Hf2Pd (I4/mmm) by r2SCAN → magnetic moment per atom 0.00 μB per atom
LiSr2AgN2 (P42/mnm, tetragonal) by r2SCAN → magnetic moment per atom 0.00 μB per atom
SnP7 (R-3, rhombohedral) by r2SCAN → magnetic moment per atom 0.00 μB per atom
Sr6NiZnSn (Immm, orthorhombic) by r2SCAN → magnetic moment per atom 0.00 μB per atom
Ca2OCl2 (P-3m1, trigonal) by r2SCAN+rVV10 → magnetic moment per atom 0.00 μB per atom
ThTa7N2 (P4/mmm) by r2SCAN → magnetic moment per atom 0.00 μB per atom
matlockite-type strontium fluoroiodide by rev-vdW-DF2 → magnetic moment per atom 0.00 μB per atom
CaPt3 (Pm-3m, cubic) by r2SCAN → magnetic moment per atom 0.00 μB per atom
BaIn2Te4 (Cccm, orthorhombic) by r2SCAN+rVV10 → magnetic moment per atom 0.00 μB per atom
Pd2Cu5Sn (P4/mmm, tetragonal) by r2SCAN → magnetic moment per atom 0.00 μB per atom
cesium metavanadate (Pm-3m, cubic) by r2SCAN+rVV10 → magnetic moment per atom 0.00 μB per atom
SrPbHf2O6 (Imm2, orthorhombic) by r2SCAN+rVV10 → magnetic moment per atom 0.00 μB per atom
manganese titanate-II by PBE+U → magnetic moment per atom 0.00 μB per atom
BaAgSF (P4/nmm, tetragonal) by r2SCAN → magnetic moment per atom 0.00 μB per atom
RbLuI4 (P2/c) by HSEsol → magnetic moment per atom 0.00 μB per atom
RbAuF2 (I4/mcm, tetragonal) by r2SCAN → magnetic moment per atom 0.00 μB per atom
Ba2Hf2Se5S (P21/m, monoclinic) by r2SCAN+rVV10 → magnetic moment per atom 0.00 μB per atom
La3HfSb2As3 (P63/mcm, hexagonal) by r2SCAN → magnetic moment per atom 0.00 μB per atom
LaZnSb2 (P4/nmm, tetragonal) by r2SCAN+rVV10 → magnetic moment per atom 0.00 μB per atom
Sr2LaInS4 (P4/nmm, tetragonal) by r2SCAN → magnetic moment per atom 0.00 μB per atom
Cu5Fe3Se6Cl2 (I-43m, cubic) by r2SCAN → magnetic moment per atom 0.00 μB per atom
Y5Ni2Bi (I4/mcm, tetragonal) by r2SCAN → magnetic moment per atom 0.00 μB per atom
Ni3ReO6 (R3, rhombohedral) by r2SCAN+rVV10 → magnetic moment per atom 0.10 μB per atom
VBeB4 (Pmma, orthorhombic) by r2SCAN → magnetic moment per atom 0.00 μB per atom
LiMnSi2O6 (C2/c, monoclinic) by r2SCAN+U → magnetic moment per atom 0.00 μB per atom
Nb6Si2B (P-62m, hexagonal) by PBE → magnetic moment per atom 0.00 μB per atom
C2H2O4 (P21/c) by r2SCAN+D4 → magnetic moment per atom 0.00 μB per atom
PdIn2Te4 (I4/m, tetragonal) by r2SCAN → magnetic moment per atom 0.00 μB per atom
Th3Ni2PtAl3 (P-62m) by r2SCAN → magnetic moment per atom 0.00 μB per atom
Hf3OsPt4In2 (P4/mmm, tetragonal) by r2SCAN → magnetic moment per atom 0.00 μB per atom
La3NiO6 (C2/m, monoclinic) by r2SCAN+U → magnetic moment per atom 0.00 μB per atom
Li9Ir5Ga4 (P-3m1, trigonal) by r2SCAN → magnetic moment per atom 0.00 μB per atom